Computed values

When Sr2Ga2Al2TeS7 (Cm, #8) (+1.2% axial strain in the [100] direction) is calculated with r²SCAN (remark: without LO-TO splitting), the ω_max(Γ) is 465 cm⁻¹.
When AlTe (Fm-3m, #225) (in the unit cell of GaTe) is calculated with HSE, the density of states within about 0.2 eV of the Fermi energy is 0.434 states/eV per atom and the mean magnitude of the group velocity on the Fermi surface is 9.852 10⁵ m/s.
We ran GGA-PBEsol on TlSbF4 (C2, #5) and found that its shear modulus (VRH average) is 5.39 GPa, its polycrystalline Young's modulus (Hill) is 14.26 GPa, its Poisson's ratio ν_H in the Hill approximation is 0.323, its longitudinal wave velocity of the polycrystalline aggregate is 1.899 km s⁻¹ and its polycrystalline transverse sound velocity is 0.972 km s⁻¹.
When YRuGa (P-62m, #189) is calculated with r²SCAN, the mean atomic volume is 18.5 Å³ per atom.
When ZrIrNiSi2 (I-4m2) is calculated with WC (remark: doubtful: it includes the strain energy of another functional's geometry), the enthalpy of formation is -0.88 eV/atom.
When V3Cr (Fm-3m) is calculated with MS2, the density of states within about 0.2 eV of the Fermi energy is 1.484 states/eV per atom and the mean magnitude of the group velocity on the Fermi surface is 3.811 10⁵ m/s.
We ran SevenNet-0 (machine-learned potential) on Sr2ZnCdO2Se2 (Cm, #8) and found that its enthalpy of formation is -1.72 eV/atom.
We ran v2-sregTM on Zr2Fe2Al (Immm, #71) (-3% axial strain in the [100] direction) and found that its density of states within about 0.2 eV of the Fermi energy is 0.740 states/eV per atom.